{"formula": "amorphous oxide with a metal composition of In:Ga:Zn = 1:1:2", "case": "O atom (bonded to 2 In and 1 Zn; to 2 In and 2 Zn without the defect; 3.64 Å from the defect) at an O vacancy (charge +2; the missing O was bonded to 2 Ga and 1 Zn; nearest metals Ga at 1.7 Å, Zn at 1.9 Å, Ga at 1.9 Å, Zn at 3.3 Å and In at 3.3 Å)", "xc": "HSE06 on r2SCAN geometries", "remark": "such values missed their lab check; a learned potential made the glass; the structure isn't a minimum in HSE06; includes a lasting rearrangement of the glass", "quadrupole coupling C_Q of ¹⁷O [MHz]": 4.09}
{"formula": "amorphous InGaZnO4 generated with a cooling rate of 270 K/ps", "case": "O atom (bonded to 1 Ga and 2 Zn at 1.84 to 1.92 Å), defect-free, quenched sample 2", "xc": "HSE06 on r2SCAN geometries", "remark": "such values missed their lab check; a learned potential made the glass", "quadrupole coupling C_Q of ¹⁷O [MHz]": 5.08}
{"formula": "amorphous ternary oxide containing indium and zinc in a mole ratio of 1 to 3", "case": "O atom (bonded to 2 In and 2 Zn; 3.62 Å from the defect) at interstitial H (charge -1; as a hydroxyl; nearest metals Zn at 2.4 Å, In at 2.5 Å, Zn at 2.6 Å, In at 2.6 Å and Zn at 2.8 Å)", "xc": "HSE06 on r2SCAN geometries", "remark": "such values missed their lab check; a learned potential made the glass; metals trap two of the electrons, and in HSE06 such forms are almost never as stable as charge +1; includes a lasting rearrangement of the glass", "quadrupole coupling C_Q of ¹⁷O [MHz]": 1.34}
{"formula": "amorphous form of Ga2O3", "case": "O atom (bonded to 3 Ga; 2.95 Å from the defect) at an O vacancy holding two H (charge 0; as two H on metals; the missing O was bonded to 3 Ga; nearest metals Ga at 1.7 Å, Ga at 1.9 Å, Ga at 2.1 Å, Ga at 2.9 Å and Ga at 3.2 Å)", "xc": "DFT-r2SCAN", "remark": "such values missed their lab check; a learned potential made the glass", "quadrupole coupling C_Q of ¹⁷O [MHz]": 5.01, "field-gradient asymmetry η": 0.54}
{"formula": "amorphous ternary oxide containing indium and gallium in a mole ratio of 1 to 2", "case": "O atom (neighbours Ga at 1.81 Å (which has 4 O), Ga at 1.89 Å (6 O), In at 2.03 Å (5 O); 2.52 Å from the defect) at an O vacancy (charge 0; the missing O was bonded to 2 In and 2 Ga; nearest metals Ga at 1.8 Å, In at 1.8 Å, Ga at 2.2 Å, In at 2.8 Å and Ga at 3.5 Å)", "xc": "DFT-r2SCAN", "remark": "such values missed their lab check; a learned potential made the glass; includes a lasting rearrangement of the glass", "quadrupole coupling C_Q of ¹⁷O [MHz]": 5.27, "field-gradient asymmetry η": 0.10}
{"formula": "amorphous In-Ga-Zn oxide (In:Ga:Zn = 2:1:1)", "case": "O atom (neighbours In at 2.05 Å (which has 4 O), Ga at 2.07 Å (5 O), In at 2.14 Å (5 O), In at 2.40 Å (6 O); 3.67 Å from the defect) at an O vacancy holding two H (charge 0; as two H on metals; the missing O was bonded to 4 In; nearest metals In at 1.9 Å, In at 2.4 Å, In at 2.6 Å, In at 3.5 Å and In at 3.6 Å)", "xc": "LAK on r2SCAN geometries", "remark": "such values missed their lab check; a learned potential made the glass; includes a lasting rearrangement of the glass", "quadrupole coupling C_Q of ¹⁷O [MHz]": -2.46, "field-gradient asymmetry η": 0.60}
{"formula": "amorphous ternary oxide containing indium and zinc in a mole ratio of 1 to 2", "case": "O atom (bonded to 3 In and 1 Zn at 1.95 to 2.26 Å), defect-free, quenched sample 1", "xc": "r2SCAN with semicore states", "remark": "such values missed their lab check; a learned potential made the glass", "quadrupole coupling C_Q of ¹⁷O [MHz]": 2.41}
{"formula": "amorphous oxide with a metal composition of In:Ga:Zn = 2:1:3", "case": "O atom (bonded to 4 In; 3.50 Å from the defect) at interstitial H (charge -1; as a hydroxyl; nearest metals Zn at 2.4 Å, Ga at 2.5 Å, In at 2.7 Å, In at 2.7 Å and In at 2.7 Å)", "xc": "LAK on r2SCAN geometries", "remark": "such values missed their lab check; a learned potential made the glass; metals trap two of the electrons, and in HSE06 such forms are almost never as stable as charge +1; includes a lasting rearrangement of the glass", "quadrupole coupling C_Q of ¹⁷O [MHz]": 2.49}
{"formula": "amorphous In-Zn oxide (In:Zn = 2:1)", "case": "O atom (bonded to 4 In; 3.90 Å from the defect) at interstitial H (charge +1; as a hydroxyl; nearest metals Zn at 2.3 Å, In at 2.6 Å, In at 2.7 Å, In at 2.8 Å and In at 2.8 Å)", "xc": "LAK on r2SCAN geometries", "remark": "such values missed their lab check; a learned potential made the glass", "quadrupole coupling C_Q of ¹⁷O [MHz]": -2.88}
{"formula": "amorphous ternary oxide containing indium and gallium in a mole ratio of 2 to 1", "case": "O atom (bonded to 1 In and 2 Ga; 2.60 Å from the defect) at interstitial H (charge -1; as H on metal; nearest metals In at 1.9 Å, In at 1.9 Å, Ga at 2.5 Å, Ga at 2.6 Å and In at 3.2 Å)", "xc": "HSE06 on r2SCAN geometries", "remark": "such values missed their lab check; a learned potential made the glass; usually not the lowest form at this charge; includes a lasting rearrangement of the glass", "quadrupole coupling C_Q of ¹⁷O [MHz]": 5.88}
{"formula": "amorphous Ga-Zn oxide (Ga:Zn = 5:1)", "case": "O atom (bonded to 4 Ga; to 3 Ga without the defect; 3.70 Å from the defect) at an O vacancy holding one H (charge +1; as H on metal; the missing O was bonded to 3 Ga; nearest metals Ga at 1.7 Å, Ga at 1.8 Å, Ga at 2.2 Å, Ga at 3.5 Å and Ga at 3.5 Å)", "xc": "LAK on r2SCAN geometries", "remark": "such values missed their lab check; a learned potential made the glass", "quadrupole coupling C_Q of ¹⁷O [MHz]": 3.12}
{"formula": "amorphous oxide with a metal composition of In:Ga:Zn = 10:1:1", "case": "O atom (bonded to 3 In and 1 Zn; 3.64 Å from the defect) at interstitial H (charge +1; as a hydroxyl; nearest metals In at 2.5 Å, In at 2.7 Å, Zn at 2.7 Å, In at 2.9 Å and In at 3.1 Å)", "xc": "DFT-r2SCAN", "remark": "such values missed their lab check; a learned potential made the glass", "quadrupole coupling C_Q of ¹⁷O [MHz]": -3.12, "field-gradient asymmetry η": 0.64}
{"formula": "amorphous ternary oxide containing indium and zinc in a mole ratio of 5 to 1", "case": "O atom (bonded to 3 In and 1 Zn; 2.71 Å from the defect) at an O vacancy holding two H (charge 0; as two H on metals; the missing O was bonded to 3 In; nearest metals In at 2.0 Å, In at 2.1 Å, In at 2.3 Å, In at 2.8 Å and In at 3.3 Å)", "xc": "DFT-r2SCAN", "remark": "such values missed their lab check; a learned potential made the glass", "quadrupole coupling C_Q of ¹⁷O [MHz]": -1.46, "field-gradient asymmetry η": 0.36}
{"formula": "amorphous oxide with a metal composition of In:Ga:Zn = 1:2:1", "case": "O atom (bonded to 1 In, 1 Ga and 2 Zn at 1.91 to 2.27 Å), defect-free, quenched sample 3", "xc": "HSE06 on r2SCAN geometries", "remark": "such values missed their lab check; a learned potential made the glass", "quadrupole coupling C_Q of ¹⁷O [MHz]": 3.77}
{"formula": "amorphous ternary oxide containing gallium and zinc in a mole ratio of 1 to 2", "case": "O atom (bonded to 2 Ga and 2 Zn; 3.88 Å from the defect) at an O vacancy (charge +2; the missing O was bonded to 1 Ga and 3 Zn; nearest metals Ga at 2.1 Å, Zn at 2.2 Å, Zn at 2.4 Å, Zn at 3.1 Å and Zn at 3.1 Å)", "xc": "LAK on r2SCAN geometries", "remark": "such values missed their lab check; a learned potential made the glass", "quadrupole coupling C_Q of ¹⁷O [MHz]": 3.99}
{"formula": "amorphous oxide with a metal composition of In:Ga:Zn = 5:1:6", "case": "O atom (bonded to 1 In, 1 Ga and 2 Zn; 2.81 Å from the defect) at interstitial H (charge -1; as H on metal; nearest metals Zn at 1.6 Å, Zn at 1.7 Å, In at 2.7 Å, In at 3.4 Å and Ga at 3.6 Å)", "xc": "HSE06 on r2SCAN geometries", "remark": "such values missed their lab check; a learned potential made the glass; usually not the lowest form at this charge; includes a lasting rearrangement of the glass", "quadrupole coupling C_Q of ¹⁷O [MHz]": 1.77}
{"formula": "amorphous oxide with a metal composition of In:Ga:Zn = 1:3:2", "case": "O atom (bonded to 2 Ga and 2 Zn; to 1 In and 2 Zn without the defect; 2.82 Å from the defect) at interstitial H (charge -1; as H on metal; nearest metals In at 1.8 Å, Zn at 2.2 Å, Zn at 2.9 Å, Zn at 2.9 Å and Ga at 3.1 Å)", "xc": "HSE06 on r2SCAN geometries", "remark": "such values missed their lab check; a learned potential made the glass; usually not the lowest form at this charge; includes a lasting rearrangement of the glass", "quadrupole coupling C_Q of ¹⁷O [MHz]": -2.68}
{"formula": "amorphous ternary oxide containing indium and zinc in a mole ratio of 1 to 1", "case": "O atom (bonded to 2 In and 2 Zn; 3.24 Å from the defect) at an O vacancy (charge 0; the missing O was bonded to 3 In and 1 Zn; nearest metals In at 2.0 Å, In at 2.4 Å, Zn at 2.6 Å, In at 2.8 Å and Zn at 3.4 Å)", "xc": "LAK on r2SCAN geometries", "remark": "such values missed their lab check; a learned potential made the glass", "quadrupole coupling C_Q of ¹⁷O [MHz]": 2.19}
{"formula": "amorphous oxide with a metal composition of In:Ga:Zn = 2:1:2", "case": "O atom (bonded to 2 In and 2 Ga; 2.71 Å from the defect) at an O vacancy (charge 0; the missing O was bonded to 1 In and 2 Ga; nearest metals Ga at 1.2 Å, In at 1.9 Å, Ga at 2.1 Å, Ga at 3.3 Å and Zn at 3.4 Å)", "xc": "LAK on r2SCAN geometries", "remark": "such values missed their lab check; a learned potential made the glass; it may ionize in a larger cell", "quadrupole coupling C_Q of ¹⁷O [MHz]": -2.91}
{"formula": "amorphous ternary oxide containing gallium and zinc in a mole ratio of 1 to 1", "case": "O atom (bonded to 2 Ga and 1 Zn; 3.44 Å from the defect) at an O vacancy (charge 0; the missing O was bonded to 1 Ga and 2 Zn; nearest metals Ga at 1.4 Å, Zn at 1.6 Å, Zn at 2.2 Å, Ga at 3.1 Å and Ga at 3.5 Å)", "xc": "LAK on r2SCAN geometries", "remark": "such values missed their lab check; a learned potential made the glass", "quadrupole coupling C_Q of ¹⁷O [MHz]": 4.77}
{"formula": "amorphous In-Ga-Zn oxide (In:Ga:Zn = 1:3:6)", "case": "O atom (bonded to 1 Ga and 2 Zn; 2.83 Å from the defect) at an O vacancy holding one H (charge +1; as H on metal; the missing O was bonded to 2 Ga and 2 Zn; nearest metals Ga at 1.8 Å, Ga at 2.3 Å, Zn at 2.3 Å, Zn at 2.5 Å and Zn at 3.2 Å)", "xc": "DFT-r2SCAN", "remark": "such values missed their lab check; a learned potential made the glass", "quadrupole coupling C_Q of ¹⁷O [MHz]": 4.89, "field-gradient asymmetry η": 0.31}
{"formula": "amorphous oxide with a metal composition of In:Ga:Zn = 1:1:4", "case": "O atom (bonded to 2 In, 1 Ga and 1 Zn; 2.78 Å from the defect) at an O vacancy holding one H (charge +1; as H on metal; the missing O was bonded to 1 Ga and 3 Zn; nearest metals Ga at 1.7 Å, Zn at 1.9 Å, Zn at 2.5 Å, Zn at 2.6 Å and Zn at 3.2 Å)", "xc": "DFT-r2SCAN", "remark": "such values missed their lab check; a learned potential made the glass; includes a lasting rearrangement of the glass", "quadrupole coupling C_Q of ¹⁷O [MHz]": -1.84, "field-gradient asymmetry η": 0.61}
{"formula": "amorphous oxide with a metal composition of In:Ga:Zn = 3:1:2", "case": "O atom (bonded to 2 In and 1 Ga; 1.69 Å from the defect) at interstitial H (charge -1; as a hydroxyl; nearest metals Zn at 2.3 Å, Ga at 2.4 Å, Zn at 2.7 Å, In at 2.8 Å and Ga at 2.8 Å)", "xc": "HSE06 on r2SCAN geometries", "remark": "such values missed their lab check; a learned potential made the glass; it may ionize in a larger cell; metals trap two of the electrons, and in HSE06 such forms are almost never as stable as charge +1; includes a lasting rearrangement of the glass", "quadrupole coupling C_Q of ¹⁷O [MHz]": 4.39}
{"formula": "amorphous ternary oxide containing gallium and zinc in a mole ratio of 2 to 1", "case": "O atom (bonded to 2 Ga and 1 Zn at 1.83 to 1.98 Å) (the higher in coupling of 2 such), defect-free, quenched sample 2", "xc": "DFT-r2SCAN", "remark": "such values missed their lab check; a learned potential made the glass", "quadrupole coupling C_Q of ¹⁷O [MHz]": 5.43, "field-gradient asymmetry η": 0.68}
{"formula": "amorphous In-Ga-Zn oxide (In:Ga:Zn = 5:1:3)", "case": "O atom (bonded to 3 In and 1 Ga at 1.86 to 2.39 Å), defect-free, quenched sample 3", "xc": "LAK on r2SCAN geometries", "remark": "such values missed their lab check; a learned potential made the glass", "quadrupole coupling C_Q of ¹⁷O [MHz]": 1.90}
{"formula": "amorphous In-Ga oxide (In:Ga = 3:1)", "case": "O atom (bonded to 3 In and 1 Ga; 2.40 Å from the defect) at interstitial H (charge +1; as a hydroxyl; nearest metals Ga at 2.4 Å, In at 2.5 Å, Ga at 2.5 Å, In at 2.6 Å and In at 3.3 Å)", "xc": "DFT-r2SCAN", "remark": "such values missed their lab check; a learned potential made the glass", "quadrupole coupling C_Q of ¹⁷O [MHz]": -0.85, "field-gradient asymmetry η": 0.50}